First-principles data

[DFT-r2SCAN] heavily Ge-doped diamond (Fd-3m, doping concentration 1.4 × 10²¹ cm⁻³, 0.781% of C lattice sites), host at its undoped r2SCAN lattice constants, with an ordered array of neutral impurities (remark: not checked against measurements): theoretical shift in band-gap energy when only the dopants' lattice strain is included = -0.036 eV